Formula, Symmetry, System, Functional, Remark, Result
amorphous Ga-Zn-O with Ga:Zn = 1:2, -, "O atom (neighbours Ga at 1.81 Å (which has 4 O), Zn at 1.90 Å (4 O), Zn at 1.95 Å (5 O)), pristine, quenched model 2, 1 eV broadening, energies calibrated against the measured ZnO peak", LAK with a full core hole on r²SCAN geometries, such values missed their lab check; a learned potential made the glass, oxygen K-edge photoabsorption onset (defined by σ reaching 0.25 Mb) 532.21 eV; center of gravity of the O K-edge absorption from 528 to 548 eV 538.50 eV; position of the only O K-edge absorption peak 534.5 eV
MoCl5/β-Ga2O3(010) (clean surface), -, molecularly adsorbed at 0.73 per nm², r²SCAN+rVV10, "partly dissociated, with a bond stretched by over 18%; the gap nearly closes, so it's sensitive to the cell and method; the surface is metastable, as it has a lower form; at best metastable, as a reacted form is lower in r2SCAN+rVV10; a bond of the surface opens", shortest bond from adsorbate Cl to surface Ga 2.20 Å; shortest bond from adsorbate Mo to surface O 1.80 Å; largest change in Mo–Cl bond distance upon adsorption 0.401 Å
C, "Fd-3m, No. 227", "B–Sn defect pair (BC–SnC), charge state 0, total spin 1/2, approximate point group C3v", r²SCAN on HSE06 geometries, -, spin population summed over all B atoms 0.36 electrons; spin population summed over all C atoms 0.49 electrons; spin population summed over all Sn atoms 0.15 electrons
pristine cobalt (0001) substrate, -, "surface Co atom (bonded to 9 Co, and to Cl of the adsorbate; 0.1 Å above the adsorbate-free surface's top heavy atom; one of 3 alike) beside the adsorbed product of the step MoO2Cl2 → MoO2Cl* + Cl*, at a coverage of 1.19/nm²", r²SCAN on r²SCAN+rVV10 geometries, the product may have lower forms, ground-state QTAIM charge of Co 0.13 e; atoms-in-molecules (AIM) charge on Co with the core vacancy present and its charge counted 0.00 e; ground-state μ_spin(Co) 1.86 μB; spin moment on the cobalt atom in the core-hole final state 0.53 μB; max–min spread in initial-state Co 2p3/2 chemical shifts among like atoms 0.07 eV
oxygen interstitial in melt-quenched amorphous InGaZnO4 (270 K/ps), -, site-averaged, HSE06 (relaxed in HSE06) + transition-state theory with r²SCAN prefactors, a learned potential made the glass; not checked against measurements; it may sooner change its charge at most sites; a lower hop is often missed, "log10 of the lowest-barrier hop rate per second, charge 0, O-O bond passing to another pair of O, at 100 °C -5.9; log10 of the lowest-barrier hop rate per second, charge 0, O-O bond passing to another pair of O, at 250 °C -0.5; log10 of the lowest-barrier hop rate per second, charge 0, O-O bond passing to another pair of O, at 400 °C 2.5"
amorphous phase of In-Ga-Zn-O with 4:2:3 cation stoichiometry, -, "In atom (bonded to 6 O; 3.96 Å from the defect) at an O vacancy with one H 3.5 Å away (charge -1; as H on metal; the missing O was bonded to 3 In and 1 Zn; the metals nearest to the vacant site are In at 1.9 Å, In at 2.2 Å, In at 2.2 Å, In at 2.4 Å and Zn at 2.9 Å)", r2SCAN, "not checked against measurements; a learned potential made the glass; it may ionize in a larger cell; metals trap two of the electrons, and in HSE06 such forms are almost never as stable as charge +1; without the cell's charged background, about 0.2 eV higher per unit of positive charge; with the core hole its sign may differ", "In 1s binding energy shift in the initial-state approximation, relative to the In mean in the pristine film -0.07 eV; defect-induced initial-state shift in the In 1s binding energy of the same atom -0.10 eV"
substrate-free film with 6 layers of cations cut parallel to (100) from a theta-phase Al2O3 crystal (C2/m), -, "1 × (3 O → 2 N) per face per 33 Å² cell, 2×1 surface cell, indices w.r.t. the 11.8 × 2.9 × 5.6 Å cell", PBEsol on r²SCAN+rVV10 geometries, not checked against measurements, "γ_surf (mean of both faces, relative to the crystal and free NH3 and H2O at 0 K) 4.13 J m⁻²; ΔEf with respect to the bulk α (corundum, R-3c) phase and free NH3 and H2O at 0 K 795.0 meV per cation; energy of the bulk phase the film was cut from, relative to α (corundum, R-3c) 94.7 meV per cation; reaction energy per 3 O replaced by 2 N in the bare film, consuming NH3 and releasing H2O (negative if favorable) 6.918 eV; abs(E_vac(top face) − E_vac(bottom face)) 0.00 eV"
amorphous Ga-Zn oxide (Ga:Zn = 5:1), -, "Zn atom (bonded to 4 O; 3.52 Å from the defect) at an O vacancy with one H 2.1 Å away (charge -1; as H on metal; the missing O was bonded to 3 Ga; the metals nearest to the vacant site are Ga at 1.5 Å, Ga at 1.7 Å, Ga at 2.5 Å, Ga at 3.5 Å and Zn at 3.5 Å)", LAK on r²SCAN geometries, such values missed their lab check; a learned potential made the glass; metals trap two of the electrons, ⁶⁷Zn NQCC (C_Q) 41.7 MHz
the aqueous cleavage of the Si-O bond of Si(OSiH3)2F-OSiH3 (a cluster model of SiO2) by HF with H3O⁺, -, "3 further explicit waters, etchant at 1 mol/L, its parts already together, associative path", ωB97M-V/C-PCM//B3LYP-D4, "this method missed its lab check; in ωB97M-V/SMD it lies below a neighboring minimum, so is no barrier from that side", "TS2 free energy referenced to the free reactants (H-transfer step, T = 25 °C) 71.2 kJ/mol"
intermediate in aqueous HO2⁻ oxidation of the Si-Ge bond in the Si(GeH3)(OH)2-GeH3 SiGe cluster model, -, "4 further explicit waters, etchant at 1 mol/L, multistep oxidation; at this point: adduct", B3LYP-D4/C-PCM, -, d(Si–Ge) for the bond to the leaving group 2.445 Å
wurtzite CdS, -, vanadium substitutional on Cd, DD-RSH-CAM, this method missed its lab check on levels, 300 K emission peak width (FWHM) for capture of a VBM hole by the 0 charge state 0.46 eV
SiH2I adsorbed on Ni/Si-terminated NiSi(111) precovered with 5.2 I per nm², -, 1.16 nm² cell, rev-vdW-DF2, this method missed its lab check on clean surfaces; an adsorbed state may be short-lived, "E_form (ref. SiH4(g), HI(g), H2(g)) -0.80 eV; shift in adsorption energy vs. the clean surface (positive if weaker) 1.03 eV"
zinc blende SiC, -, "F substitutional on C (FC), total magnetization (μB): 0 for q = +3, 1 for q = +2", DD-r²SCAN, -, (+3/+2) thermodynamic transition level above the valence band edge 1.29 eV; (+3/+2) thermodynamic transition level below the conduction band edge 1.31 eV
monoclinic ZrO2, "P2_1/c, No. 14", "Cl–Y defect pair (ClO–YZr), charge -1, spin 1/2, on the O site with 3 Zr at a mean 2.09 Å, about C1 symmetry, nucleus: Zr with 7 O at 2.06 to 2.29 Å, 5.56 Å from the atom with the most spin", r²SCAN on HSE06 geometries, "hardly checked against measurements for such a metal; the orbital term is left out, and may be large; the isotropic part lacks core polarization; in a test radical the isotropic part was over 25% off the all-electron value", axial hyperfine parameter b of ⁹¹Zr (defined by A∥ = a + 2b) 0.36 MHz
MgAl2O4 spinel, "Fd-3m, No. 227", Ti substitutional on Mg (TiMg), DD-RSH-CAM, a further charge may be stable; this method missed its lab check, most positive stable charge state 2 e; minimum stable charge state 0.00 e
Ru(10-10) whose terrace holds 6.5 Cl atoms per nm², -, "etch step *RuCl3 + *Cl → RuCl4(g) (the Ru is an adatom, and takes Cl from the terrace), 0.92 nm^2 surface supercell", rev-vdW-DF2//r²SCAN+rVV10, not checked against measurements; its electronic state is in doubt; r2SCAN+rVV10's magnetism here may be an artefact, forward activation energy 0.49 eV; ETS − E_products(ads) 0.37 eV
rutile TiO2, -, "Ir substitutional on Ti (IrTi), charge 0, spin 1/2, about C2h symmetry, nucleus: Ir with 6 O at 1.96 to 2.02 Å, part of the defect and with the most spin", DD-PBE0 on HSE06 geometries, "transition-metal guests' couplings missed their lab check; much of the isotropic part may be the PAW potential's error; the PAW potential made test molecules' isotropic parts too large; the orbital term is left out, and may be large; the isotropic part lacks core polarization", ¹⁹³Ir isotropic hyperfine coupling constant A_iso -67.2 MHz
the gas-phase protolysis Sc(Me-amd)Cp2 + N2H4 → Sc(NH2NH)Cp2 + HMe-amd, -, "HMe-amd: N,N'-dimethylacetamidine, Me-amd: N,N'-dimethylacetamidinate", transition-state theory with Eckart tunneling on r²SCAN-D4//ωB97X-D3(BJ), "the same calculation in ωB97M-V missed its lab check on rates; overstated, as the saddle lies below the reactants", log₁₀ of the rate coefficient in cm³ molecule⁻¹ s⁻¹ at 100 °C in the high-pressure limit -17.4; log₁₀ of the rate coefficient in cm³ molecule⁻¹ s⁻¹ at 200 °C in the high-pressure limit -15.4; log₁₀ of the rate coefficient in cm³ molecule⁻¹ s⁻¹ at 300 °C in the high-pressure limit -14.4; log₁₀ of the rate coefficient in cm³ molecule⁻¹ s⁻¹ at 400 °C in the high-pressure limit -14.3
Si vacancy decorated with 2 H near the a-SiO2/a-InGaZnO4 heterointerface, -, at a depth of 1.8 Å in amorphous SiO2 from interface 1, HSE06, one site in one model; includes a wider rearrangement of the stack; not checked against measurements, "energy released on binding 2 free H atoms at constant charge +2 9.33 eV; energy released on binding 2 free H atoms at constant charge +1 8.78 eV; energy released on binding 2 free H atoms at constant charge 0 8.89 eV; energy required to remove 2 H as free atoms, with EF at the VBM of amorphous InGaZnO4 9.33 eV; Eb relative to 2 free H atoms (positive if bound), EF at midgap of a-InGaZnO4 9.11 eV"
amorphous phase of In-Ga-Zn-O with 1:1:4 cation stoichiometry, -, "O atom (bonded to 1 In, 1 Ga and 1 Zn; 3.35 Å from the defect) at an O vacancy (charge 0; the missing O was bonded to 1 In, 1 Ga and 2 Zn; nearest metals Ga at 1.6 Å, Zn at 1.7 Å, In at 2.1 Å, Zn at 2.6 Å and Ga at 3.3 Å)", HSE06 on r²SCAN geometries, such values missed their lab check; a learned potential made the glass, ¹⁷O NMR quadrupolar coupling parameter C_Q 5.10 MHz
amorphous In-Ga-O with In:Ga = 3:1, -, "In atom (bonded to 6 O; to 7 O without the defect; 2.74 Å from the defect) at an O vacancy (charge 0; the missing O was bonded to 4 In; nearest metals In at 1.7 Å, In at 2.3 Å, In at 2.6 Å, In at 2.7 Å and Ga at 2.9 Å)", LAK on r²SCAN geometries, "such values missed their lab check, which had only other elements; a learned potential made the glass; it may ionize in a larger cell", ¹¹⁵In C_Q 137 MHz
cubic ZnS (F-43m) doped with Br on 3.12% of the S sites (8.0×10²⁰ cm⁻³), -, "non-SOC calculation, ordered array of neutral impurities, host at its undoped r2SCAN lattice constants", LAK on r²SCAN geometries, not checked against measurements, doping-induced valence band edge shift (aligned at the host cores) -0.051 eV; Bloch spectral weight of the VB edge 97 %; Br contribution to the valence band maximum 0.9 %; dopant-induced CB edge shift (host-core reference) -0.056 eV; CBM spectral weight 99 %; percentage contribution of bromine to the conduction band minimum (CBM) 1.2 %
diamond cubic Si, Fd-3m, "Sb on Si's site next to a vacancy of Si, in its lowest form at each charge", HSE06, the spin is unsure, "relaxation volume ΔV_rel of the -1 charge state, Fermi energy at the valence band edge -12.0 Å3; relaxation volume at charge -1, Fermi level at the bottom of the conduction band -9.2 Å3; sensitivity of the defect formation energy to biaxial tensile strain in the (001) plane, charge state -1, electron chemical potential at the VBM 92 meV/%; strain derivative of the defect formation energy for uniaxial stress along [110] (tensile strain positive), charge state -1, EF at the VBM, minimum over defect orientations -38 meV/%; max. dE_f/dε over orientations (uniaxial stress ∥ [110], tensile ε > 0, q = -1, EF = E_VBM) 124 meV/%"
GaAlSb2, "P-4m2, No. 115", "Re substitutional on Al (ReAl), ordered phase of the alloy", r²SCAN+rVV10, the spin is unsure, "number of unpaired electrons in the +1 charge state 1; number of unpaired electrons in the 0 charge state 0.0; Re site-projected magnetic moment inside the PAW augmentation sphere, defect charge +1 0.84 μB"